First-principles data

crystal, symmetry, system, method, remark, result, observed
Al2CuNi3, P3m1, biaxially strained by -1.2% in the (11-20) plane, DFT-r2SCAN, -, lattice parameter along the a axis 2.619 Å; c-axis lattice parameter 11.64 Å; crystal density 6.971 g/cm^3; mean NN distance 2.425 Å; minimum first-shell distance around Ni 2.408 Å; longest Ni bond length in the first coordination shell 2.665 Å, -
ordered Sc0.25Al0.75N, R3m, -, DFT-HSE06, -, lattice parameter along the a axis 3.165 Å; c-axis lattice parameter 31.44 Å; crystal density 3.323 g/cm^3; mean NN distance 1.911 Å; minimum first-shell distance around Sc 2.013 Å; longest Sc bond length in the first coordination shell 2.139 Å, -
VBiBa2N4, P4mm, -, DFT-r2SCAN, -, lattice parameter along the a axis 4.063 Å; c-axis lattice parameter 8.743 Å; crystal density 6.795 g/cm^3; mean NN distance 2.225 Å; minimum first-shell distance around Bi 2.280 Å; longest Bi bond length in the first coordination shell 2.408 Å, -
Ni2PdCo5, R3m, under 15 GPa pressure, DFT-PBEsol, -, lattice parameter along the a axis 2.463 Å; c-axis lattice parameter 47.70 Å; crystal density 10.30 g/cm^3; mean NN distance 2.404 Å; minimum first-shell distance around Co 2.382 Å; longest Co bond length in the first coordination shell 2.580 Å, -
CaPdCuGa2, I-4m2, at 2.5 GPa, DFT-r2SCAN, doubtful, lattice parameter along the a axis 4.233 Å; c-axis lattice parameter 9.986 Å, -
Sn3Ge3Se5Te, P4mm, biaxially strained by -0.8% in the (001) plane, DFT-HSE06, -, lattice parameter along the a axis 4.137 Å; c-axis lattice parameter 17.96 Å; crystal density 5.923 g/cm^3; mean NN distance 2.731 Å; minimum first-shell distance around Te 2.827 Å; longest Te bond length in the first coordination shell 3.279 Å, -
GeFe2O4, Fd-3m, -, DFT-r2SCAN, -, lattice parameter along the a axis 8.386 Å; crystal density 5.593 g/cm^3; mean NN distance 1.877 Å; minimum first-shell distance around Fe 2.116 Å; longest Fe bond length in the first coordination shell 2.116 Å, "a = 8.411 Å (spinel), density 5.55 g/cm³ (spinel)"
Mo3Nb2Ta, P2/m, biaxially strained by -1.5% in the (001) plane, DFT-r2SCAN, -, lattice parameter along the a axis 2.779 Å; b-axis lattice constant 4.420 Å; c-axis lattice parameter 8.092 Å; crystal density 10.94 g/cm^3; mean NN distance 2.735 Å; minimum first-shell distance around Mo 2.733 Å, -
CrAu4, I4/m, spins parallel, DFT-PBEsol, -, lattice parameter along the a axis 6.409 Å; c-axis lattice parameter 4.007 Å; crystal density 16.95 g/cm^3; mean NN distance 2.825 Å, -
USSe, Pnma, +1% uniaxial strain along [100], DFT-PBEsol, -, lattice parameter along the a axis 7.244 Å; b-axis lattice constant 3.984 Å; c-axis lattice parameter 8.516 Å; crystal density 9.434 g/cm^3; mean NN distance 2.782 Å; minimum first-shell distance around Se 2.981 Å, -
YbPt, Pm-3m, +2.4% biaxial strain in the (111) plane, DFT-r2SCAN, doubtful, lattice parameter along the a axis 3.472 Å; crystal density 14.62 g/cm^3; mean NN distance 2.918 Å; minimum first-shell distance around Pt 2.918 Å; longest Pt bond length in the first coordination shell 3.036 Å; lattice strain Δd/d0 of the (111) planes -2.037 %, -
Sn5STe4, R-3m, at 2 GPa, DFT-r2SCAN, -, lattice parameter along the a axis 4.375 Å; c-axis lattice parameter 53.22 Å; crystal density 6.415 g/cm^3; mean NN distance 3.067 Å; minimum first-shell distance around S 2.921 Å; longest S bond length in the first coordination shell 2.921 Å, -
GeSiC, P-3m1, biaxially strained by -2.4% in the (0001) plane, r2SCAN+rVV10, -, lattice parameter along the a axis 2.973 Å; c-axis lattice parameter 11.06 Å; crystal density 4.421 g/cm^3; mean NN distance 1.889 Å; minimum first-shell distance around C 1.831 Å; longest C bond length in the first coordination shell 2.004 Å, -
Ti4Sr4O11, Amm2, -, DFT-r2SCAN, -, lattice parameter along the a axis 7.856 Å; b-axis lattice constant 7.851 Å; c-axis lattice parameter 7.846 Å; crystal density 4.926 g/cm^3; mean NN distance 2.092 Å, -
Rb2SbSeCl5, I4mm, -, DFT-HSE06, -, lattice parameter along the a axis 7.296 Å; c-axis lattice parameter 10.75 Å; crystal density 3.187 g/cm^3; mean NN distance 2.718 Å; minimum first-shell distance around Cl 2.454 Å; longest Cl bond length in the first coordination shell 2.457 Å, -
Re4Cr3, I4/mmm, -, DFT-r2SCAN, -, lattice parameter along the a axis 2.962 Å; c-axis lattice parameter 21.23 Å; crystal density 16.06 g/cm^3; mean NN distance 2.538 Å; minimum first-shell distance around Re 2.558 Å; longest Re bond length in the first coordination shell 3.188 Å, -